DFT results

According to r2SCAN, cubic CaO (#225) (in shear on (111) along [11-2], other stresses relaxed) (remark: past the first instability in r2SCAN) has an interatomic distance of the most elongated Ca-O neighbor pair at 21% applied shear strain of 2.558 Å, an interatomic distance of the most elongated Ca-O neighbor pair at 24.5% applied shear strain of 2.594 Å, an interatomic distance of the most elongated Ca-O neighbor pair at 28% applied shear strain of 2.632 Å, an interatomic distance of the most elongated Ca-O neighbor pair at 31.5% applied shear strain of 2.673 Å, an interatomic distance of the most elongated Ca-O neighbor pair at 35% applied shear strain of 2.715 Å and an interatomic distance of the most elongated Ca-O neighbor pair at 38.5% applied shear strain of 2.760 Å.